Q: What does DFT (PBE) give for SnO2 (P42/nmc) (at 2 GPa)?
A: The calculated direct band gap is 0.866 eV.
Experimentally, SnO2 (rutile, P42/mnm) at ambient pressure has a band gap of 3.5 eV.

Q: What does DFT (PBE) give for Cu2RhCoAl4 (P4/mmm)?
A: The spin polarization P close to the Fermi level is -17.03 % and the max. atomic spin moment ms is 0.506 μ_B.

Q: What does PBEsol+D3(BJ) give for the Au-Mg compound Au₂Mg (I4/mmm)?
A: The atomic volume is 16.6 Å3/atom.

Q: What does PBE0@PBE give for Ge2Si (I-4m2)?
A: The calculated direct band gap is 1.588 eV.

Q: What does DFT (PBEsol) give for the potassium zinc sulfide K₆ZnS₄ (P6₃mc) (remark: doubtful)?
A: The hole effective mass (harmonic mean over directions) is 1.380 m0.

Task: estimate the DFT (PBEsol) result for rocksalt PbSe (+1.6% (110) biaxial strain).
Answer: mass per unit volume 8.213 g/cm³, average nearest-neighbor distance ⟨dNN⟩ 3.056 Å, shortest center-to-vertex distance in the Se coordination polyhedron 3.056 Å, largest Se–ligand distance in the first coordination shell 3.098 Å and lattice strain perpendicular to the (110) planes -1.167 %
As measured, unstrained PbSe (Fm-3m) has a density of 8.3 g/cm³.

Q: What does optB88-vdW give for BeSiAs₂ (P-6m2)?
A: The DOS within ~0.2 eV of EF is 0.514 states/eV per atom and the mean carrier speed at the Fermi energy is 6.342 10⁵ m/s.

Task: estimate the r2SCAN meta-GGA result for the cadmium nickel chromium oxide CdNiCr₃O₈ (R-3m).
Answer: net magnetization 0.61 μB/atom

Task: estimate the r2SCAN meta-GGA result for Ta3VN4O4 (Cm) (-3% uniaxial strain along [010]).
Answer: atomic volume 12.8 Å3/atom

Task: estimate the DFT (PBEsol) result for Nb3CrN4 (C2/m) (remark: not the ground state).
Answer: ΔHf -0.98 eV atom⁻¹

Q: What does r2SCAN meta-GGA give for the chromium niobium hafnium nitride CrNbHfN₃ (P3m1) (remark: not the ground state; doubtful: it includes the strain energy of another functional's geometry)?
A: The ΔHf is -1.24 eV atom⁻¹.

Task: estimate the PET-OMat-S (machine-learned potential) result for Si₇Ge (P-43m).
Answer: calculated Vickers hardness (empirical relation) 8.886 GPa, longitudinal wave speed cL in a polycrystal 7.765 km/s, polycrystalline shear wave velocity 4.677 km/s and elastic-constant Debye temperature TD 560.1 K